Calculated properties

With HSE06 hybrid DFT, we obtain for LaCoCd5 (P4/mmm) an enthalpy of formation of -0.1 eV/atom.
Calculations on VFe4 (I4/mmm) with TM (remark: doubtful) yield an enthalpy of formation of -0.1 eV/atom.
With PET-OMat-S (machine-learned potential), we obtain for Pt3Sn2S2 (R-3m) an enthalpy of formation of -0.4 eV/atom.
Calculations on Cd3ZnSTe3 (R3m) with MACE-MPA-0 (machine-learned potential) yield an enthalpy of formation of -0.5 eV/atom.
Calculations on LiCaP (P-62m) with SCAN (remark: doubtful: it includes the strain energy of another functional's geometry) yield an enthalpy of formation of -1.2 eV/atom.
With rMS-RPBEl, we obtain for Ti3VC3N (R3m) (remark: doubtful: it includes the strain energy of another functional's geometry) an enthalpy of formation of -1.0 eV/atom.
With mBEEF, we obtain for Zr2CAs (R3m) an enthalpy of formation of -1.0 eV/atom.
With DFT (PBEsol), we obtain for CaCo3ZnAl (P2/m) an enthalpy of formation of -0.1 eV/atom.
With SevenNet-0 (machine-learned potential), we obtain for ZrTiN2 (Pmma) an enthalpy of formation of -1.6 eV/atom.
With r2SCAN+D3(BJ)-ATM, we obtain for Cs4H4SeS3 (Cm) (remark: doubtful: it includes the strain energy of another functional's geometry) an enthalpy of formation of -0.9 eV/atom.
Calculations on In5PAs3Sb (Imm2) with vdW-DF (remark: doubtful: it includes the strain energy of another functional's geometry) yield an enthalpy of formation of -0.2 eV/atom.
Calculations on V2CP MAX phase with DFT (PBEsol) yield an enthalpy of formation of -0.8 eV/atom.
Calculations on Ga4AlP2N2Sb (Imm2) with DFT-LDA (remark: doubtful: it includes the strain energy of another functional's geometry) yield an enthalpy of formation of -0.4 eV/atom.
Calculations on YRhZn (Cmcm) with PET-OMAD-S (machine-learned potential) yield an enthalpy of formation of -0.7 eV/atom.
Calculations on TiMoS2Se2 (P-6m2) with DFT (PBEsol) (remark: doubtful: it includes the strain energy of another functional's geometry) yield an enthalpy of formation of -1.0 eV/atom.
With DFT-LDA, we obtain for AlTlBi2 (I-42d) an enthalpy of formation of 0.1 eV/atom.
With r2SCAN meta-GGA, we obtain for Hf8Ir2AgAu (I4/mmm) an enthalpy of formation of -0.5 eV/atom.
With HSE06 hybrid DFT, we obtain for Ag3AuTeSe (R3) an enthalpy of formation of -0.2 eV/atom.
Calculations on Ga3InNAs3 (Pmm2) with BLYP (remark: doubtful: it includes the strain energy of another functional's geometry) yield an enthalpy of formation of -0.1 eV/atom.
With DFT (PBEsol), we obtain for Cd4ZnTe5 (Imm2) an enthalpy of formation of -0.4 eV/atom.
Calculations on MgCd4Te5 (I-4) with DFT (PBEsol) yield an enthalpy of formation of -0.5 eV/atom.
Calculations on Ti2CoN (Cmcm) with r2SCAN meta-GGA yield an enthalpy of formation of -1.0 eV/atom.
Calculations on SrCd2Si2 (I4/mmm) with MACE-MPA-0 (machine-learned potential) yield an enthalpy of formation of -0.2 eV/atom.
With r2SCAN-L, we obtain for In2Al4N3Sb3 (P3m1) an enthalpy of formation of -0.1 eV/atom.